{"compound": "SiO2(101) (α-cristobalite, 4.9 single silanols/nm²)", "system": "band of the bend of OH bonded to Si (mixed with the Si-O stretch of OH bonded to Si; motion of the slab's own bonds; the higher in wavenumber of 2 such; 2 modes per cell) at the reacting site after the step O-SiMe3* + MoO2Cl2 → O-MoO2Cl* + SiMe3Cl (earlier: SiMe3(NMe2) binds at O-H and loses NMe2 as HNMe2), cell area 1.6 nm²", "method": "rev-vdW-DF2", "remark": "not checked against measurements; the product may have lower forms", "surface-normal component of the infrared intensity per cell [km/mol]": 160}